Simulation summary

crystal, system, theory, remark, reaction energy of the ligand's uptake [eV]
α-AlF3(11-20), "reaction AlCl2* + F* + SiCl4(g) → AlCl3* + SiFCl3(g) at a top Al atom (originally bonded to 5 F), 1.39 nm² cell", RPBE//r²SCAN+rVV10, not checked against measurements; a state may be metastable, 0.64
"fluorinated α-Al2O3(0001), with 10.2 F per nm²", "reaction AlH* + F* + H2(g) → AlH2* + HF(g) at a top Al atom (originally bonded to 3 F and 3 O), in a rebuilt form of the surface, 1.37 nm² cell", HSE06-D3(BJ)//r²SCAN+rVV10, "not checked against measurements; a state may be metastable; the starting site has a lower form; the surface has many rebuilt forms, and lower ones may exist", 2.54
chlorinated (-111) facet of m-HfO2 carrying 9.2 Cl per square nanometre, "reaction Hf(NMe2)2* + Cl* + HNMe2(g) → Hf(NMe2)3* + HCl(g) at a top Hf atom (originally bonded to 4 O and 3 Cl), 1.31 nm² supercell", HSE06-D3(BJ)//r²SCAN+rVV10, not checked against measurements; includes the strain of a crowded layer; may include a rearrangement of the surface, 1.46